DFT results

NbReSi [Pnma], (101) facet
functional: DFT (r2SCAN)
surface energy γ: 2.41 J/m^2

As4Te4 [P21/c], (12-1) facet
functional: r²SCAN+rVV10
surface energy γ: 0.25 J/m^2

Co2O(PO4) [I41/amd], (001) surface
functional: DFT (r2SCAN)
surface energy γ: 0.75 J/m^2

KSbO3 [Fd-3m], (100) surface
functional: r²SCAN+rVV10
surface energy γ: 1.45 J/m^2

Bi7Ge8TaTe20 [Cm], (010) facet
functional: r²SCAN+rVV10
surface energy γ: 0.48 J/m^2

B19 WIr, (111) facet
functional: DFT (r2SCAN)
surface energy γ: 3.22 J/m^2

sulvanite-type Cu3TaS4, (100) facet
functional: DFT (r2SCAN)
remark: may be polar
surface energy γ: 0.71 J/m^2

Cu9Al27As17PSe18 [Pmm2], (001) facet
functional: DFT (r2SCAN)
remark: may be polar
surface energy γ: 0.89 J/m^2

LiPr2(CN2)2F3 [C2/c], (11-3) surface
functional: DFT (r2SCAN)
surface energy γ: 0.73 J/m^2

Mg5Ti13O30 [Pm], (11-1) facet
functional: DFT (r2SCAN)
surface energy γ: 1.17 J/m^2

tetragonal spinel CoMn2O4, (103) facet
functional: r²SCAN+U
remark: may be polar
surface energy γ: 1.25 J/m^2

ZnBe3Te4 [P-43m], (310) facet
functional: DFT (r2SCAN)
remark: perhaps lowered by a distortion
surface energy γ: 0.60 J/m^2

Zr3SiN [Cmcm], (011) facet
functional: r²SCAN+rVV10
surface energy γ: 2.37 J/m^2

ZrBi [Cmcm], (010) facet
functional: DFT (r2SCAN)
surface energy γ: 0.68 J/m^2

AgBiCl4 [P2/c], (010) facet
functional: DFT (r2SCAN)
surface energy γ: 0.16 J/m^2

Li2PbGeO4 [I-42m], (101) facet
functional: r²SCAN+rVV10
surface energy γ: 0.72 J/m^2